scalar-relativistic MP2 gives an isolated neutral Xe–Lu atom pair (for the lowest-energy unrestricted determinant found) (remark: unlike r2SCAN's) a N↑ − N↓ at 0.4 Å separation of 3 and a N↑ − N↓ at 1.5 Å separation of 1.

r2SCAN+rVV10 gives the surface formed by adsorbing HF on bare AlN(10-10) at an areal density of 9.7 nm⁻² (in-plane supercell area: 0.93 nm2) (remark: a rebuilt layer, which a real surface needn't reach) a ⟨q_Bader⟩ before modification, lifted surface N bonded to 3 added H of -2.42 e and a final mean Bader charge on lifted surface N with 3 bonds to added H of -1.25 e.

RPBE predicts that a dangling bond on a Ga atom back-bonded to two As and one O, near the interface between Al2O3 and In0.5Ga0.5As(001) terminated by cations (0.5 Å into the In0.5Ga0.5As from interface 2, the lower cation-terminated (001) face of In0.5Ga0.5As against Al2O3, total charge 0, reaction: Ga-H + H2O → Ga-OH + H2) (remark: one path at one site in one model; an end point may not be fully relaxed; the path dips below its end; the products have a lower arrangement; not checked against measurements) has a final-state energy minus the summed energies of the separate neutral passivated site and gas-phase H2O molecule of 0.48 eV.

r2SCAN+rVV10 gives w-AlN:Nd with Nd at 33.3% of cation sites (relaxed lattice parameters and positions (zero stress), one Al32Nd16N48 SQS, no configurational averaging) (remark: this method missed its lab check) an ordinary component of the high-frequency dielectric tensor, E ⊥ c of 5.81 and a high-frequency relative permittivity ε∞ along c of 5.78.

r2SCAN+rVV10 gives the short-circuited Mo(110)/Pca2_1-Hf0.5Zr0.5O2(001)/Mo(110) heterostructure (8 cation planes thick, ordered alloy, bcc Mo strained to fit the film, abrupt single-domain model, polarization counted from cubic fluorite, with 1 O removed for each outermost cation at its top interface, polarized away from the top interface, planes counted from the interface that the polarization points away from) (remark: not checked against measurements) a local density of states at the Fermi energy in cation plane 1 of 0.27 per eV per cation, a local density of states at the Fermi energy in cation plane 2 of 0.016 per eV per cation, a local density of states at the Fermi energy in cation plane 3 of 0.0014 per eV per cation, a local density of states at the Fermi energy in cation plane 4 of 9.8e-05 per eV per cation, a local density of states at the Fermi energy in cation plane 5 of 4.9e-05 per eV per cation and a local density of states at the Fermi energy in cation plane 6 of 0.00059 per eV per cation.

r2SCAN gives an O atom (bonded to 2 In and 1 Ga; to 2 In, 1 Ga and 1 Zn without the defect; 3.84 Å from the defect) at interstitial H (charge +1; as a hydroxyl; nearest metals In at 2.6 Å, Ga at 2.6 Å, In at 2.6 Å, Ga at 2.6 Å and In at 2.9 Å) in amorphous oxide with a metal composition of In:Ga:Zn = 2:1:1 (remark: not checked against measurements; a learned potential made the glass; includes a lasting rearrangement of the glass; without the cell's charged background, about 0.2 eV higher per unit of positive charge; with the core hole its sign may differ) an initial-state O 1s core-level binding energy shift relative to the O average in the defect-free film of 0.02 eV and an initial-state contribution to the O 1s binding energy shift, referenced to the same atom with no defect present of -0.12 eV.

scalar-relativistic r2SCAN predicts that an isolated neutral Ru–Lu atom pair (lowest-lying electronic state obtained) has a HOMO eigenvalue at an interatomic distance of 0.8 Å of -2.45 eV, a HOMO eigenvalue at an interatomic distance of 0.9 Å of -2.63 eV, a HOMO eigenvalue at an interatomic distance of 1 Å of -2.70 eV, a HOMO eigenvalue at an interatomic distance of 1.1 Å of -2.75 eV, a HOMO eigenvalue at an interatomic distance of 1.2 Å of -2.83 eV and a HOMO eigenvalue at an interatomic distance of 1.3 Å of -2.96 eV.

transition-state theory on r2SCAN+rVV10 gives one CO molecule in amorphous silicon oxycarbide with 9% C and no H (modelled as Si42C10O64) (remark: not checked against measurements; the glass is a bond-switching model; for the intact gas, which may also react with the glass; uncertain by an order of magnitude or more; a real film may be far more permeable) a dilute-gas permeability at 25 °C (log10 of the value in mol/(m s Pa), median of 5 cells) of -24.4, a dilute-gas permeability at 200 °C (log10 of the value in mol/(m s Pa), median of 5 cells) of -21.1, a dilute-gas permeability at 400 °C (log10 of the value in mol/(m s Pa), median of 5 cells) of -19.3 and a dilute-gas permeability at 900 °C (log10 of the value in mol/(m s Pa), median of 5 cells) of -17.4.

r2SCAN+rVV10 predicts that O-deficient, Al-doped monoclinic Hf0.5Zr0.5O2 (P21/c), 12.5% of cation sites holding Al and 3.12% of O sites empty for charge neutrality (relaxed lattice parameters and positions (zero stress), one Hf14Zr14Al4O62 SQS, no configurational averaging) (remark: not checked against measurements) has a shortest pseudocubic lattice parameter of 5.049 Å, a length of the middle pseudocubic axis of 5.167 Å and a long-axis lattice parameter of the pseudocubic cell of 5.236 Å.

HSE06 on r2SCAN geometries predicts that a-SiOₓ with x = 1.5 and one extra Na atom (Fermi energy at midgap) (remark: not checked against measurements; the glass is a bond-switching model) has a charge state with the lowest formation energy of 1 e.

RPBE//r2SCAN+rVV10 predicts that the reaction In* + CH3SH(g) → In(SCH3)* + H* (on O) at a top In atom (originally bonded to 5 O) on clean In2O3(111) surface of the bixbyite phase (in-plane supercell area: 1.78 nm2) (remark: not checked against measurements; a state may be metastable) has a ΔE_rxn for the ligand-uptake step of -0.20 eV.

LAK with a full core hole on r2SCAN geometries predicts that an O atom (of a hydroxyl; neighbours Zn at 2.05 Å (which has 4 O), In at 2.10 Å (5 O), Zn at 2.10 Å (4 O); H at 1.042 Å; 1.04 Å from the defect) at interstitial H (charge +1; as a hydroxyl; nearest metals Zn at 2.5 Å, In at 2.6 Å, Ga at 2.6 Å, Zn at 2.6 Å and Zn at 2.8 Å) in amorphous InGaZnO4 of low density (4.75 g/cm³) (1 eV broadening, energy scale calibrated to ZnO's measured peak) (remark: not checked against measurements; a learned potential made the glass; includes a lasting rearrangement of the glass) has an O K-edge XAS peak cross-section (1st of 2 peaks) of 0.78 Mb and a X-ray absorption cross-section σ at the 2nd of 2 O K-edge peaks of 1.54 Mb.

scalar-relativistic PBE0 predicts that an isolated pair of neutral Si and Sb atoms (lowest electronic state found, head-on collision, by centre-of-mass energy) (remark: not checked against measurements) has a minimum internuclear distance at a collision energy of 1 eV of 1.813 Å, a minimum internuclear distance at a collision energy of 3 eV of 1.732 Å, a minimum internuclear distance at a collision energy of 10 eV of 1.566 Å, a minimum internuclear distance at a collision energy of 30 eV of 1.332 Å, a minimum internuclear distance at a collision energy of 100 eV of 1.036 Å and a minimum internuclear distance at a collision energy of 300 eV of 0.796 Å.

harmonic transition-state theory on rev-vdW-DF2 gives the reaction SiCl3I* → SiCl3* + I* on Si-terminated HfSi(210) (axes b < c < a) (remark: this method missed its lab check on barriers; the barrier may be too low, as DFT didn't follow the whole path; it probably has a faster way to split) a log10(k_rev/s⁻¹) at 300 °C, per site at unit coverages of 2.6 and a log10 of the reactive sticking probability at 300 °C of 0.0.

r2SCAN+rVV10 gives a top Hf atom (originally bonded to 6 F) carrying 4 H (the surface has 4 F fewer) on HfF4 surface with (100) orientation (in-plane supercell area: 1.52 nm2) a net Bader charge on the Hf atom of 2.54 e, a total ligand charge by Bader partitioning of -2.19 e, an outward displacement of the Hf atom of -0.38 Å, a shortest Hf–surface bond length of 2.12 Å and a Nb(Hf–surface), remaining of 2.

transition-state theory on rev-vdW-DF2//r2SCAN+rVV10 gives bis(ethylcyclopentadienyl)ruthenium adsorbed on a full inhibitor layer of butylphosphonic acid (bound by BuPO3H2 + OH* → PC4H10O3* + H2O; 0.7 per nm²) on methylated amorphous SiO2 (a model of SiOCH), with 2.8 Si-CH3 and 1.4 OH per nm² (1.45 nm² cell) (remark: not checked against measurements; one patch of a glass that a learned potential made; the slab may have a lower form; with estimated vibrations) an Arrhenius parameter Ea of molecular desorption at 250 °C of 0.72 eV, a log10 of the rate constant for non-dissociative desorption in s⁻¹ at 150 °C of 9.7, a log10 of the rate constant for non-dissociative desorption in s⁻¹ at 250 °C of 11.3 and a log10 of the rate constant for non-dissociative desorption in s⁻¹ at 350 °C of 12.4.